At the r²SCAN level, monoclinic Mg₂SnHgSe₄ (magnesium tin mercury selenide) in C2/m, No. 12 shows a cell volume per atom of 23.1 Å3/atom.